When Ag2MgBr4 (Fd-3m) (ion: Ag, by: vacancy, directions: 3) is calculated with PBEsol (on a learned potential's structures, which DFT didn't relax again where its forces were small, with any size correction from that potential's own relaxations), the activation barrier for silver vacancy migration in three dimensions is 0.06 eV.